DFT results

| compound | symmetry | case | theory | remark | formation energy [eV] |
|---|---|---|---|---|---|
| BaPd4SnP2 | P4/mmm | neutral Pd vacancy, 32-atom cell, from the pure elements | PET-OMAD-S (machine-learned potential) | - | 1.26 |
| In₇GaAs₇Sb | Cm | neutral In-on-As antisite defect (site 5 of 5), relative to the pure elements, supercell of 32 atoms | BEEF-vdW | doubtful: it includes the strain energy of another functional's geometry | 2.11 |